First-principles data

gas-phase ion-pair formation e⁻ + phenol → C6H5O⁺ (SMILES Oc1[c]cccc1) + H⁻ + e⁻; r2SCAN-D4//ωB97X-D3(BJ) (remark: not checked against measurements); thermochemical threshold energy at 0 K 12.24 eV